## NiFe3O6 (space group Cmmm), -4.5% uniaxial strain along [001]
PBEsol results
electronic density of states near the Fermi level (within about 0.2 eV): 0.701 states/eV per atom
spin polarization near EF: -12.50 %
maximum local spin moment: 2.078 μ_B

## GeSbTe2Zr2 (space group No. 115)
rev-vdW-DF2 results
electronic density of states near the Fermi level (within about 0.2 eV): 0.371 states/eV per atom

## Cs2TaCl4I2 (space group I4/mmm)
LDA results
electronic density of states near the Fermi level (within about 0.2 eV): 0.917 states/eV per atom

## Cr3Ge2V3 (space group No. 155)
r2SCAN results
electronic density of states near the Fermi level (within about 0.2 eV): 0.468 states/eV per atom

## Co2NiSn (space group No. 123)
HSE06 results
electronic density of states near the Fermi level (within about 0.2 eV): 0.331 states/eV per atom
spin polarization near EF: 1.82 %
maximum local spin moment: 1.823 μ_B

## AlRh7 (space group No. 225), -2.25% equibiaxial strain in (001), other strain components zero
TPSS results
electronic density of states near the Fermi level (within about 0.2 eV): 0.914 states/eV per atom

## BaSrCrSnO6 (space group F-43m), +1.5% biaxial strain in the (001) plane
PBEsol results
electronic density of states near the Fermi level (within about 0.2 eV): 0.486 states/eV per atom
spin polarization near EF: 100 %
maximum local spin moment: 1.918 μ_B
E_strained − E_unstrained: 5.217 meV/atom
mean in-plane normal stress in the tension-positive convention: 4.552 GPa

## SeSnTeZn (space group No. 38)
SOGGA11 results
electronic density of states near the Fermi level (within about 0.2 eV): 0.397 states/eV per atom
⟨vF⟩: 6.583 10⁵ m/s

## Pd4AuCuSn2 (space group Pmmm), -4.5% biaxial strain in the (001) plane
r2SCAN results
electronic density of states near the Fermi level (within about 0.2 eV): 0.463 states/eV per atom
E_strained − E_unstrained: 40.86 meV/atom
mean in-plane normal stress in the tension-positive convention: -9.858 GPa

## Hf3N2Zr3 (space group No. 155), under an applied pressure of 3 GPa
PBEsol results
electronic density of states near the Fermi level (within about 0.2 eV): 0.755 states/eV per atom

## Fe7InN2 (space group No. 123)
r2SCAN results
remark: doubtful
electronic density of states near the Fermi level (within about 0.2 eV): 0.701 states/eV per atom

## Ag6Au (space group No. 166), under an applied pressure of 10 GPa
OFR2 results
electronic density of states near the Fermi level (within about 0.2 eV): 0.261 states/eV per atom

## CSiTa2 (space group No. 194)
vdW-DF3-opt1 results
electronic density of states near the Fermi level (within about 0.2 eV): 0.330 states/eV per atom

## Al4Ni5W (space group No. 123), +1.5% (001) biaxial strain
PBEsol results
electronic density of states near the Fermi level (within about 0.2 eV): 0.598 states/eV per atom
E_strained − E_unstrained: 3.739 meV/atom
mean in-plane normal stress in the tension-positive convention: 3.242 GPa

## Pd4Ag2ZnCd (space group P4/mmm)
LDA results
electronic density of states near the Fermi level (within about 0.2 eV): 0.249 states/eV per atom

## Al2TeS (space group P4/mmm), on the lattice of Ga2TeS
r2SCAN results
electronic density of states near the Fermi level (within about 0.2 eV): 0.330 states/eV per atom
⟨vF⟩: 8.879 10⁵ m/s

## BiIMg2 (space group No. 123)
WC results
electronic density of states near the Fermi level (within about 0.2 eV): 0.328 states/eV per atom
⟨vF⟩: 5.508 10⁵ m/s
elastic tensor component C11: 43.30 GPa
elastic tensor component C12: 55.00 GPa
elastic tensor component C13: 15.13 GPa
elastic tensor component C33: 94.40 GPa

## Al5GePt4 (space group No. 65)
PBEsol+SOC results
electronic density of states near the Fermi level (within about 0.2 eV): 0.304 states/eV per atom

## Co7Cu (space group No. 225)
BEEF-vdW results
electronic density of states near the Fermi level (within about 0.2 eV): 1.216 states/eV per atom
spin polarization near EF: -78.81 %
Voigt–Reuss–Hill shear modulus: 78.76 GPa
isotropic Young's modulus in the Voigt–Reuss–Hill (VRH) scheme: 206.0 GPa
elastic tensor component C11: 234.1 GPa
elastic tensor component C12: 151.2 GPa

## Ta5CN4 (space group R-3m)
PBEsol results
electronic density of states near the Fermi level (within about 0.2 eV): 0.372 states/eV per atom

## CoHf5Os4 (space group No. 123), -1.5% (001) biaxial strain
PBEsol+SOC results
remark: doubtful
electronic density of states near the Fermi level (within about 0.2 eV): 0.459 states/eV per atom

## Cu2Sn2Y (space group No. 129), -1% (001) biaxial strain
HSE12s results
electronic density of states near the Fermi level (within about 0.2 eV): 0.284 states/eV per atom
E_strained − E_unstrained: 1.616 meV/atom
mean in-plane normal stress in the tension-positive convention: -1.283 GPa

## Cu2PbS2Te (space group No. 44), under an applied pressure of 1 GPa
HSE06 results
electronic density of states near the Fermi level (within about 0.2 eV): 0.563 states/eV per atom

## Cu3Ti2 (space group No. 139), -1% (001) biaxial strain
r2SCAN results
electronic density of states near the Fermi level (within about 0.2 eV): 0.539 states/eV per atom
spin polarization near EF: -19.18 %
maximum local spin moment: 0.526 μ_B